{"compound": "NbSSe", "system": "two-dimensional crystal", "method": "DFT-LDA", "remark": "doubtful", "work function [eV]": 6.0}
{"compound": "InHf2C MAX phase", "method": "SevenNet-l3i5 (machine-learned potential)", "volume [Å³ per atom]": 18}